First-principles data

CsVP2S7 in C2, Sb replacing P, substituted fraction x = 1/6
functional: r2SCAN+D3(BJ)
total magnetic moment per cell: 4 μB
maximum local spin moment: 1.803 μB

In4GaAl3P8 in Pm, Ge replacing Al (site 3 of 3), substituted fraction x = 1/6
functional: r2SCAN+D3(BJ)-ATM
remark: doubtful: the moment doesn't fit the electron count, so bands are partly filled on this k-mesh
total magnetic moment per cell: 0.556 μB
maximum local spin moment: 0.097 μB